Computed values

formula & symmetry & functional & result \\
\hline
HfLiS$_4$Sc & Imma, orthorhombic & DFT-r2SCAN & 3d orbital population per Sc atom (occupied states) 1.6; 5d orbital population per Hf atom (occupied states) 2.5; 3p orbital population per S atom (occupied states) 4.8; barycentre of the filled part of the S 3p band referenced to the valence band edge E$_v$ -2.09 eV \\
CrVW$_6$ & Cmmm, orthorhombic & DFT-r2SCAN & mean V Bader volume 10.0 Å³; mean W Bader volume 16.5 Å³; mean Cr Bader volume 11.2 Å³ \\
CeCuMgS$_3$ & P2$_1$/m, monoclinic & DFT-r2SCAN & Cu–S nearest-neighbor distance 2.30 angstrom; Mg–S nearest-neighbor distance 2.54 angstrom; Ce–S nearest-neighbor distance 2.86 angstrom \\
AlFeMn$_7$Ta$_3$ & P3m1, trigonal & DFT-r2SCAN & stiffness coefficient c$_{11}$ 264 GPa; stiffness coefficient c$_{12}$ 62.0 GPa; stiffness coefficient c$_{13}$ 60.7 GPa; stiffness coefficient c$_{33}$ 309 GPa; stiffness coefficient c$_{44}$ 92.7 GPa; stiffness coefficient c$_{14}$ 2.6 GPa \\